First-principles data

HISS predicts that Ga on Si's site next to a vacancy of Si in 4H-SiC [P63mc] (on the hexagonal site of Si and the hexagonal site of Si, net spin 2 μB at charge -1 and 3 μB at charge -2) (remark: the same atoms are lower as another defect; the spin is unsure; may be a broken-symmetry spin state; the pair isn't bound at some charges) has a ΔQ (-1/-2) of 0.70 amu^½ Å and a maximum atomic displacement between charge states -1 and -2 of 0.07 angstrom.
DD-r2SCAN gives V_Si-Sn_Si in low quartz (silicon(IV) oxide) (spin magnetic moments of 1 and 0 μB in charge states -1 and -2, respectively, metastable in charge state -2) (remark: the same atoms are lower as another defect; it has rearranged away from the named sites) a ΔQ (-1/-2) of 9.66 amu^½ Å and a maximum atomic displacement between charge states -1 and -2 of 0.76 angstrom.
hybrid DFT (HSE06) predicts that V_N-Ga_Al in w-aluminium nitride (net magnetization 1 μB (q = +2), 0 μB (q = +1)) has a ΔQ (+2/+1) of 3.06 amu^½ Å and a maximum atomic displacement between charge states +2 and +1 of 0.39 angstrom.
HISS gives C_O in sapphire (aluminum(III) oxide) (spin magnetic moments of 1 and 0 μB in charge states -1 and -2, respectively, metastable in charge state -1) a ΔQ (-1/-2) of 1.60 amu^½ Å and a maximum atomic displacement between charge states -1 and -2 of 0.13 angstrom.
DD-r2SCAN predicts that Ta_Hf-N_O in baddeleyite-type hafnium(IV) oxide (O site with 3 Hf ligands, mean bond length 2.08 Å, net spin moment 0 μB when the charge is +2 and 1 μB when it is +1) (remark: one charge is never the lowest (negative U)) has a ΔQ (+2/+1) of 6.30 amu^½ Å and a maximum atomic displacement between charge states +2 and +1 of 0.98 angstrom.
HISS gives vanadium on the Ti site in anatase titanium(IV) oxide (net magnetization 1 μB (q = +2), 0 μB (q = +1)) (remark: the same atoms are lower as another defect) a ΔQ (+2/+1) of 2.61 amu^½ Å and a maximum atomic displacement between charge states +2 and +1 of 0.21 angstrom.